- isolated slab with 8 metal-atom layers built from bulk ferroelectric Pca21 Hf0.5Zr0.5O2 in the (001) orientation, polar axis: c, ordering: alternate Hf/Zr planes, supercell: 1×2, O²⁻ transferred from negative to positive face: 1 per 53 Å²: LDA on r2SCAN+rVV10 geometries (remark: not checked against measurements) vacuum level of the positively polarized surface relative to the negatively polarized surface -0.48 eV
- isolated slab with 5 metal-atom layers built from bulk ferroelectric Pca21 HfO2 in the (101) orientation, polar axis [001], no adsorbates: PBEsol on r2SCAN+rVV10 geometries (remark: not checked against measurements; it may have no barrier to the lower form; only metastable) vacuum level of the positively polarized surface relative to the negatively polarized surface -1.49 eV